crystal & system & theory & vertical displacement of GeF at 174.07 fs [Å] & vertical displacement of GeF at 219.84 fs [Å] \\
\hline
initially clean Ge(100)-p(2×2) (asymmetric dimers) with 3.1 F/nm² added & recoil ejection of GeF from the surface, 5.666 eV center-of-mass recoil of GeF along the outward normal, with its Ge atom 1.67 Å below the highest atom and 3 Ge-Ge bonds to the substrate, cell area 1.28 nm², T = 0 K, one trajectory & r2SCAN molecular dynamics & 3.52 & 4.01 \\